Ru at the symmetric Σ11 (113)[11̄0] tilt GB in face-centered cubic Cu (solute in place of Cu, solute density per area 3.14 nm⁻²) was studied in DFT-r2SCAN (remark: the solute's site lies off the boundary plane), where its shortest Ru-Cu distance equals 2.55 Å, its Bader charge of the Ru solute equals -0.23 e and its expansion normal to the boundary, relative to the clean one equals 0.01 Å.